[optB88-vdW//rev-vdW-DF2] RhH(PF3)2(a) → RhH(PF3)(a) + PF3(a), RhAl(110), Al/Rh termination (remark: this method puts whole depositions too far uphill): ΔrE for separately adsorbed species = -0.42 eV
[RPBE//rev-vdW-DF2] *CH3CH2CH2C → *CH3CH2CHC + *H on RuAl(100) (Al-terminated) (remark: not checked against measurements): ΔrE for separately adsorbed species = 0.06 eV
[rev-vdW-DF2//r2SCAN+rVV10] bare Mo(110), reaction hexyne → C6H9* + H* (by C-H scission; hexyne = 3-hexyne), 1.12 nm² cell (remark: not checked against measurements): reaction energy from the separated reactants to the adsorbed products, with the surface annealed = -4.16 eV
[r2SCAN+rVV10//rev-vdW-DF2] the reaction CH3CNHCH* → CH3CNHC* + H* on Ru(0001) (remark: not checked against measurements): ΔrE for separately adsorbed species = -0.44 eV
[r2SCAN+rVV10] Ti(0001) with 0.8×10¹⁴ Cl/cm² on its terrace, etch step *TiCl2 + *Cl → TiCl3(g) (the Ti is an adatom, and takes Cl from the terrace), in-plane supercell area: 1.19 nm2 (remark: not checked against measurements; other bonds change too; r2SCAN+rVV10's magnetism here may be an artefact; the open-shell product is less sure): ΔE_rxn including desorption of the products = 5.04 eV, E_des(product) = 4.93 eV, E_des of the product from its lowest-energy adsorbed state found = 4.68 eV
[rev-vdW-DF2] reaction cyclo[CH2CH2CH2CHCH]* → cyclo[CH2CH2CHCHCH]* + H* on Al-terminated γ-TiAl(110) (remark: not checked against measurements): ΔrE for separately adsorbed species = -0.06 eV
[r2SCAN on r2SCAN+rVV10 geometries] organosilica glass (SiCOH) with Si:CH3 = 3:2 (model composition Si27C18O45H54), reaction Si-CH3 + H2 → Si-H + CH4 of one molecule with one Si-CH3 bond, scissile bond of 1.84 Å chosen to give a low-energy transition structure, attacked Si center bearing 3 O and 1 C, departing C bearing 3 H and 1 Si, angled 110°, 111° and 112° from that bond (remark: the same calculation in r2SCAN+rVV10 missed its lab check on reaction energies; the glass is a bond-switching model): final-state energy relative to the free reactant molecule and pristine glass (by-product in the gas phase, negative if exoergic) = -0.11 eV
[rev-vdW-DF2] the reaction C2H4* → 2 CH2* on Cu(111) (remark: not checked against measurements): ΔrE for separately adsorbed species = 1.70 eV
[HSE06-D3(BJ)//r2SCAN+rVV10] amorphous Si2N2O surface terminated with 1.7 NH2, 3.4 OH and 3.4 NH groups per nm², reaction Ge2H6 → Ge2H5* + H* (with the H going to the surface's N or O, opening one of the surface's Si-N bonds), 1.18 nm² periodic slab model (remark: not checked against measurements; its edge-sharing tetrahedra may be unusually reactive; one patch of a glass that a learned potential made; the slab has a lower form): ΔEr for forming the adsorbed products from the non-interacting reactants = -0.20 eV
[HSE06-D3(BJ)//r2SCAN+rVV10] clean (010) facet of β-Ga2O3, ligand transfer O* + NbF5 → O-NbF4* + F*, which hands F to a top Ga atom (originally bonded to 3 O), in-plane supercell area: 1.37 nm2 (remark: not checked against measurements; other bonds change too; the surface is metastable, as it has a lower form): reaction energy relative to the separated reactants, at the most favorable site found = -4.75 eV
[ωB97M-V//r2SCAN+rVV10] amorphous SiO2 with 4.1 OH per nm², carrying the product of Mo(CO)6 → Mo(CO)5* + CO, reaction Mo(CO)5* + H2 → Mo(CO)4(H2)* + CO, 1.45 nm² cell (remark: not checked against measurements; one patch of a glass that a learned potential made; the slab has a lower form): ΔEr for forming the adsorbed products from the non-interacting reactants = 0.59 eV, ΔE_rxn (separated reactants → separated products) = 0.73 eV, energy of desorption of the volatile product = 0.14 eV
[RPBE//rev-vdW-DF2] SiCl2CH2CHCH2* → SiClCH2CHCH2* + Cl* step on the Si-terminated RhSi(011) slab (MnP prototype, axes b < a < c) (remark: not checked against measurements): ΔrE for separately adsorbed species = -0.48 eV